Computed values

Ti₂IrGe₂ (space group P4/mbm) by DFT (PBEsol) => density of states within about 0.2 eV of the Fermi level 0.607 states/eV per atom
Ag₅Ni₄ (space group I4/mmm) by DFT (r2SCAN) => density of states within about 0.2 eV of the Fermi level 0.716 states/eV per atom, spin polarisation near the Fermi level -57.89 %, largest spin moment on one atom 0.649 μB
LaCoSb₂ (space group P4/nmm) by WC => density of states within about 0.2 eV of the Fermi level 0.600 states/eV per atom, spin polarisation near the Fermi level 10.64 %, largest spin moment on one atom 0.859 μB
ZnSiSe (space group P3m1), at the lattice parameters of ZnGeSe by DFT (PBEsol) => density of states within about 0.2 eV of the Fermi level 0.324 states/eV per atom, mean Fermi velocity 8.241 10⁵ m/s
TiS₂ (space group P4₂/mnm) by DFT (r2SCAN) => density of states within about 0.2 eV of the Fermi level 0.077 states/eV per atom
γ-TiCu by DFT (LDA) => density of states within about 0.2 eV of the Fermi level 0.622 states/eV per atom, mean Fermi velocity 3.853 10⁵ m/s
CdBiSeS (space group R3m) by mBEEF => density of states within about 0.2 eV of the Fermi level 0.537 states/eV per atom
NbAg3Zn2 (space group P4/mmm) by DFT (r2SCAN) => density of states within about 0.2 eV of the Fermi level 0.411 states/eV per atom
YS (space group F-43m) by DFT (r2SCAN) => density of states within about 0.2 eV of the Fermi level 0.496 states/eV per atom, mean Fermi velocity 5.759 10⁵ m/s, energy relative to the rocksalt structure 437.7 meV/atom
ZrNb₃CrN₅ (space group Imm2) by DFT (PBEsol) => density of states within about 0.2 eV of the Fermi level 0.430 states/eV per atom, spin polarisation near the Fermi level 6.64 %, largest spin moment on one atom 2.015 μB
FeRhNi₄ (space group Amm2), (001) biaxial strain, ε = -1% by DFT (PBEsol) => density of states within about 0.2 eV of the Fermi level 1.000 states/eV per atom, spin polarisation near the Fermi level -50.64 %, largest spin moment on one atom 2.777 μB, energy relative to the unstrained cell 2.957 meV/atom, mean in-plane stress, positive in tension -4.057 GPa
Mn₂FePtCo₂ (space group P4mm) by DFT (PBEsol) => density of states within about 0.2 eV of the Fermi level 0.824 states/eV per atom, spin polarisation near the Fermi level 16.53 %, largest spin moment on one atom 3.330 μB, magnetocrystalline anisotropy (positive for an easy axis) 0.368 meV/atom, magnetocrystalline anisotropy per volume (positive for an easy axis) 4.859 MJ/m³, orbital moment of the most magnetic element 0.017 μB
MgPt₅Pd₂ (space group I4/mmm) by SOGGA11 => density of states within about 0.2 eV of the Fermi level 1.026 states/eV per atom
SrCu (space group R-3m), (0001) biaxial strain, ε = -0.75% by SCAN+rVV10 => density of states within about 0.2 eV of the Fermi level 0.537 states/eV per atom, mean Fermi velocity 5.271 10⁵ m/s
V₂MoAl (space group P4₂/mmc), -1.5% uniaxial strain parallel to [110] by DFT (LDA) => density of states within about 0.2 eV of the Fermi level 1.409 states/eV per atom
BaO₄ (space group C2/c) by DFT (r2SCAN) (remark: doubtful: the average over energy may be far from the value at the Fermi level itself, and can even change the other way) => density of states within about 0.2 eV of the Fermi level 1.096 states/eV per atom